Simulation summary

titanium mononitride (TiN) (space group P63/mmc) by HSE12 -> calculated band gap E_g 0.00 eV [observed: TiN (phase not stated): band gap = 0 eV (metallic, no gap)]
Sr5MgSe6 (space group C2/m) by HSE06 -> calculated band gap E_g 3.17 eV
HfRh2Cu intermetallic (space group P4/mmm) by WC -> calculated band gap E_g 0.00 eV
La2Au4ZnGaIn2 (space group C222) by PBEsol+D3(BJ) -> calculated band gap E_g 0.00 eV